Computed values

Calculations on the surface reaction CH$_3$CHCH$_2$_ads → CH$_2$CHCH$_2$_ads + H_ads on single-crystal Cu(111) with r2SCAN+rVV10//rev-vdW-DF2 (remark: the same calculation in rev-vdW-DF2 missed its lab check) yield an activation barrier relative to the adsorbed reactant of 0.93 eV and an apparent activation energy relative to the gas-phase reactant of 0.26 eV.
With optB88-vdW//rev-vdW-DF2, we obtain for the reaction N2* → 2 N* on W(110) (remark: the same calculation in rev-vdW-DF2 missed its lab check) an activation barrier relative to the adsorbed reactant of 0.29 eV and an apparent activation energy relative to the gas-phase reactant of -1.26 eV.
With optB88-vdW//rev-vdW-DF2, we obtain for the reaction RhF4* → RhF3* + F* on Si-terminated MnP-type RhSi(011) (axes b < a < c) (remark: the same calculation in rev-vdW-DF2 missed its lab check; the saddle is mainly another motion than the bond's breaking; further bonds break past the saddle) an activation barrier relative to the adsorbed reactant of 0.03 eV.
Calculations on splitting of Al(CH$_3$)$_2$F* into co-products Al(CH$_3$)F* and CH$_3$* on the (111) face of molybdenum with rev-vdW-DF2 (remark: this method missed its lab check; the saddle has no imaginary mode on a rigid slab) yield an activation barrier relative to the adsorbed reactant of 0.49 eV and an apparent activation energy relative to the gas-phase reactant of -2.54 eV.
Calculations on the surface reaction CH$_2$F$_2$_ads → CHF$_2$_ads + H_ads on single-crystal Ir(211) with optB88-vdW//rev-vdW-DF2 (remark: the same calculation in rev-vdW-DF2 missed its lab check) yield an activation barrier relative to the adsorbed reactant of 0.46 eV and an apparent activation energy relative to the gas-phase reactant of 0.12 eV.
With rev-vdW-DF2, we obtain for the surface reaction HCHO_ads → HCO_ads + H_ads on IrAl(110), Al/Ir termination (remark: this method missed its lab check) an activation barrier relative to the adsorbed reactant of 0.56 eV and an apparent activation energy relative to the gas-phase reactant of -0.80 eV.
Calculations on the reaction RhCp(CO)2* → RhCp(CO)* + CO* on Rh(111) precovered with 3.8 NH per nm² (1.57 nm² cell) with optB88-vdW//rev-vdW-DF2 (remark: the same calculation in rev-vdW-DF2 missed its lab check on clean surfaces' barriers) yield an activation barrier relative to the adsorbed reactant of 0.29 eV, an apparent activation energy relative to the gas-phase reactant of -2.62 eV and a transition-state destabilization relative to the clean surface, both energies referenced to the gas (positive = less stable) of 0.50 eV.
With optB88-vdW//rev-vdW-DF2, we obtain for the reaction Ru(CH3C(O)CHC(CH2)O)(acac)(CO)2* → Ru(acac)(CO)2* + CH3C(O)CHC(CH2)O* on Ru(10-15) (acac: acetylacetonate) (remark: the same calculation in rev-vdW-DF2 missed its lab check; the barrier may be far too high, as the path may not begin at the reactant's lowest pose) an activation barrier relative to the adsorbed reactant of 0.42 eV.
With rev-vdW-DF2, we obtain for the reaction Ti(cyclo[CCHCHCHCHCH])(C6H6)* → Ti(C6H6)* + cyclo[CCHCHCHCHCH]* on Si-terminated C49-TiSi2(021) (axes a < c < b) (remark: this method missed its lab check) an activation barrier relative to the adsorbed reactant of 0.53 eV.
With r2SCAN+rVV10//rev-vdW-DF2, we obtain for the reaction Hf(N(CH3)2)2(NH)* → Hf(HN(CH3)2)(N(CH3)2)N* on Hf/N-terminated HfN(100) (remark: the same calculation in rev-vdW-DF2 missed its lab check; the program warned about an electronic state) an activation barrier relative to the adsorbed reactant of 2.05 eV.
Calculations on the surface step cyclo[CH(SiH$_2$)CHCHCHCH]* → (Cp)* + SiH$_2$* on the Ru/Si-terminated CsCl-type RuSi(110) surface with r2SCAN+rVV10//rev-vdW-DF2 (remark: the same calculation in rev-vdW-DF2 missed its lab check) yield an activation barrier relative to the adsorbed reactant of 0.88 eV.
With optB88-vdW//rev-vdW-DF2, we obtain for SiCl$_2$N(CH$_3$)$_2$* dissociation into N(CH$_3$)$_2$* and SiCl$_2$* on the Co/Si-terminated CoSi(100) surface (remark: the same calculation in rev-vdW-DF2 missed its lab check) an activation barrier relative to the adsorbed reactant of 0.83 eV.